amorphous phase of SrTiO3, reaction Ti-O + NH3 → Ti-NH2 + H-O of one molecule with one Ti-O bond, at one 1.98 Å bond picked for a low transition state and for a low product, with the attacked Ti bonded to 5 O, and the leaving O to 3 Ti and 1 Sr at angles of 96°, 107° and 156° to the bond, before the molecule comes
functional: r2SCAN+rVV10
remark: a learned potential made the glass
net atomic charge on the attacked Ti (Bader): 2.22 e
AIM charge on the departing oxygen atom: -1.32 e